With r2SCAN, we obtain for monoclinic Ca₃CuRhO₆ in C2/c an average Bader volume per Ca atom of 11.5 Å³, an average Bader volume per Cu atom of 11.0 Å³, an average Bader volume per Rh atom of 10.3 Å³ and an average Bader volume per O atom of 12.9 Å³.
Calculations on orthorhombic Cs₅BiF₂ in Cmcm with r2SCAN+rVV10 yield an average Bader volume per Cs atom of 42.4 Å³, an average Bader volume per Bi atom of 75.2 Å³ and an average Bader volume per F atom of 18.6 Å³.
Calculations on tetragonal NaPm(SeO₄)₂ in I4̄m2 with r2SCAN yield an average Bader volume per Na atom of 8.0 Å³, an average Bader volume per Pm atom of 15.5 Å³, an average Bader volume per Se atom of 8.0 Å³ and an average Bader volume per O atom of 15.9 Å³.
With r2SCAN+rVV10, we obtain for HgSnCl2 in R-3m an average Bader volume per Hg atom of 44.8 Å³, an average Bader volume per Sn atom of 22.3 Å³ and an average Bader volume per Cl atom of 31.3 Å³.
With r2SCAN+rVV10, we obtain for cubic Ca₃PBr₃ in I4₁32 an average Bader volume per Ca atom of 13.9 Å³, an average Bader volume per P atom of 37.8 Å³ and an average Bader volume per Br atom of 39.9 Å³.
Calculations on InGaBi in P21/m with r2SCAN+rVV10 yield an average Bader volume per In atom of 25.4 Å³, an average Bader volume per Ga atom of 20.4 Å³ and an average Bader volume per Bi atom of 31.0 Å³.
Calculations on monoclinic KLiNpTe₃ in P2₁/m with r2SCAN+rVV10 yield an average Bader volume per K atom of 22.8 Å³, an average Bader volume per Li atom of 3.9 Å³, an average Bader volume per Np atom of 22.4 Å³ and an average Bader volume per Te atom of 50.5 Å³.
With r2SCAN, we obtain for tetragonal Sc₅Zn₄Al in P4/mmm an average Bader volume per Sc atom of 12.4 Å³, an average Bader volume per Zn atom of 24.5 Å³ and an average Bader volume per Al atom of 26.6 Å³.
With r2SCAN, we obtain for orthorhombic HfFeSi₂ in Pnma an average Bader volume per Hf atom of 12.8 Å³, an average Bader volume per Fe atom of 12.8 Å³ and an average Bader volume per Si atom of 15.0 Å³.
With r2SCAN, we obtain for Cs2PdC2 in P-3m1 an average Bader volume per Cs atom of 39.7 Å³, an average Bader volume per Pd atom of 31.6 Å³ and an average Bader volume per C atom of 17.3 Å³.
With r2SCAN, we obtain for tetragonal Sr₂Ag₄AuZn₃ in P4̄m2 an average Bader volume per Sr atom of 20.0 Å³, an average Bader volume per Ag atom of 24.5 Å³, an average Bader volume per Au atom of 26.7 Å³ and an average Bader volume per Zn atom of 18.7 Å³.
Calculations on cubic RhSbTe in P2₁3 with r2SCAN yield an average Bader volume per Rh atom of 18.7 Å³, an average Bader volume per Sb atom of 22.7 Å³ and an average Bader volume per Te atom of 25.6 Å³.
Calculations on Nb2Au2Al in Cmmm with r2SCAN yield an average Bader volume per Nb atom of 16.3 Å³, an average Bader volume per Au atom of 21.0 Å³ and an average Bader volume per Al atom of 11.0 Å³.
With r2SCAN, we obtain for rhombohedral AuZn₂Sn₄ in R3̄m an average Bader volume per Au atom of 24.6 Å³, an average Bader volume per Zn atom of 16.4 Å³ and an average Bader volume per Sn atom of 26.7 Å³.
Calculations on tetragonal CuFeBr₄ in I4̄ with r2SCAN+U+rVV10 yield an average Bader volume per Cu atom of 15.0 Å³, an average Bader volume per Fe atom of 12.7 Å³ and an average Bader volume per Br atom of 34.7 Å³.
With r2SCAN, we obtain for YAgHfS4 in Imma an average Bader volume per Ag atom of 23.1 Å³, an average Bader volume per Y atom of 14.3 Å³, an average Bader volume per Hf atom of 12.4 Å³ and an average Bader volume per S atom of 28.6 Å³.
Calculations on tetragonal Zr₂Pd₉Zn in P4/mmm with r2SCAN yield an average Bader volume per Zr atom of 12.3 Å³, an average Bader volume per Pd atom of 16.7 Å³ and an average Bader volume per Zn atom of 11.8 Å³.
Calculations on tetragonal ordered CaPd₂Sn₀.₅Si₁.₅ in P4̄m2 with r2SCAN yield an average Bader volume per Ca atom of 13.6 Å³, an average Bader volume per Pd atom of 21.8 Å³, an average Bader volume per Sn atom of 20.6 Å³ and an average Bader volume per Si atom of 16.9 Å³.
Calculations on Sr2Pd2Ge3 in Cmcm with r2SCAN yield an average Bader volume per Sr atom of 18.1 Å³, an average Bader volume per Pd atom of 21.4 Å³ and an average Bader volume per Ge atom of 23.8 Å³.
With r2SCAN+rVV10, we obtain for monoclinic K₂CuHCl₆ in P2₁/c an average Bader volume per K atom of 21.6 Å³, an average Bader volume per Cu atom of 12.0 Å³, an average Bader volume per H atom of 2.6 Å³ and an average Bader volume per Cl atom of 30.3 Å³.
Calculations on Ac3PaP2N8 in P-3m1 with r2SCAN yield an average Bader volume per Ac atom of 22.0 Å³, an average Bader volume per Pa atom of 15.3 Å³, an average Bader volume per P atom of 3.7 Å³ and an average Bader volume per N atom of 15.1 Å³.
Calculations on hexagonal Zr₄InGeC₂ in P6̄m2 with r2SCAN yield an average Bader volume per Zr atom of 14.1 Å³, an average Bader volume per In atom of 29.2 Å³, an average Bader volume per Ge atom of 24.8 Å³ and an average Bader volume per C atom of 14.8 Å³.
With r2SCAN, we obtain for monoclinic PmO(OH) in P2₁/m an average Bader volume per Pm atom of 16.1 Å³, an average Bader volume per O atom of 15.1 Å³ and an average Bader volume per H atom of 2.8 Å³.
Calculations on monoclinic AgAuS₃ in P2₁/c with r2SCAN yield an average Bader volume per Ag atom of 20.8 Å³, an average Bader volume per Au atom of 26.0 Å³ and an average Bader volume per S atom of 22.0 Å³.
Calculations on triclinic C₂₀H₁₃F₃N₂O₂ in P1̄ with r2SCAN+rVV10 yield an average Bader volume per C atom of 10.3 Å³, an average Bader volume per H atom of 6.3 Å³, an average Bader volume per O atom of 15.3 Å³, an average Bader volume per N atom of 10.8 Å³ and an average Bader volume per F atom of 15.1 Å³.
With r2SCAN, we obtain for tetragonal ordered CaPt₂Sn₀.₅Ge₁.₅ in P4̄m2 an average Bader volume per Ca atom of 13.8 Å³, an average Bader volume per Pt atom of 24.7 Å³, an average Bader volume per Sn atom of 19.1 Å³ and an average Bader volume per Ge atom of 16.6 Å³.
Calculations on monoclinic NaGd₂RuO₆ in P2₁/c with r2SCAN yield an average Bader volume per Na atom of 7.0 Å³, an average Bader volume per Gd atom of 14.4 Å³, an average Bader volume per Ru atom of 9.6 Å³ and an average Bader volume per O atom of 13.1 Å³.
With r2SCAN, we obtain for trigonal CaSnRuO₆ in P3̄1c an average Bader volume per Ca atom of 12.3 Å³, an average Bader volume per Sn atom of 10.2 Å³, an average Bader volume per Ru atom of 9.4 Å³ and an average Bader volume per O atom of 14.4 Å³.
With r2SCAN, we obtain for monoclinic Ba₃Pd₄Zn₂ in C2/m an average Bader volume per Ba atom of 27.9 Å³, an average Bader volume per Pd atom of 27.8 Å³ and an average Bader volume per Zn atom of 18.9 Å³.
With r2SCAN, we obtain for shandite-type Ni₃In₂S₂ an average Bader volume per Ni atom of 12.2 Å³, an average Bader volume per In atom of 18.4 Å³ and an average Bader volume per S atom of 19.5 Å³.
Calculations on monoclinic ZrTi₄Rh in C2/m with r2SCAN yield an average Bader volume per Zr atom of 17.1 Å³, an average Bader volume per Ti atom of 14.9 Å³ and an average Bader volume per Rh atom of 27.2 Å³.
With r2SCAN, we obtain for hexagonal Y₃BeCrS₇ in P6₃ an average Bader volume per Y atom of 14.6 Å³, an average Bader volume per Be atom of 2.0 Å³, an average Bader volume per Cr atom of 9.4 Å³ and an average Bader volume per S atom of 26.4 Å³.